Calculated properties

Task: estimate the transition-state theory on r2SCAN+rVV10 result for one adsorbed Al atom at a B-type step (triangular microfacet) of Al(111) with an alternating Al–W step edge (remark: this method missed its lab check on barriers; the added element's arrangement is assumed).
Answer: rate per path of hopping along the step's foot (25 °C) 0.00014 s⁻¹, rate per path of hopping along the step's foot (100 °C) 0.28 s⁻¹, rate per path of hopping along the step's foot (250 °C) 1700 s⁻¹ and rate per path of hopping along the step's foot (400 °C) 210000 s⁻¹

Q: What does transition-state theory on PBEsol with r2SCAN+rVV10's prefactor give for a single Mo adatom at a close-packed step of Ag(100) (remark: the same calculation in r2SCAN+rVV10 missed its lab check on barriers; the adatom is metastable, as it's lower once it enters or rearranges the surface)?
A: The rate per path of hopping along the step's foot (25 °C) is 610000 s⁻¹, the rate per path of hopping along the step's foot (100 °C) is 1.3e+07 s⁻¹, the rate per path of hopping along the step's foot (250 °C) is 4.2e+08 s⁻¹ and the rate per path of hopping along the step's foot (400 °C) is 2.9e+09 s⁻¹.